Computed values

HfO₂(1̄11) (monoclinic, clean surface), F atom (bonded to 2 Hf of the surface) of reacted F2 (split into 2 × F (on Hf)), adsorption density 0.76 nm⁻²
functional: r2SCAN+rVV10
remark: other products may be lower
distance from F to the nearest surface Hf atom: 2.05 Å
longest F–Hf bond length to the surface: 2.46 Å
height relative to the topmost heavy atom of the surface before adsorption: 0.2 Å